First-principles data

Compound	Space group	System	Theory	Result	experiment
monoclinic dicopper tin trisulfide	-	-	r2SCAN+D3	calculated band gap 0.00 eV	-
dithallium telluride	No. 15	-	LDA	lattice constant a 15.353 Å; lattice constant b 8.748 Å; lattice constant c 30.381 Å; cell angle β 100.64 degrees	-
rock-salt chromium mononitride	No. 225	-	revPBE	formation energy -0.36 eV per atom	formation enthalpy -117.2 kJ/mol, or -0.6073 eV/atom (298 K)
iridium(IV) sulfide	No. 62	geometry optimized with r2SCAN	r2SCANh	calculated least direct gap 1.20 eV	optical gap 0.9 eV (298 K)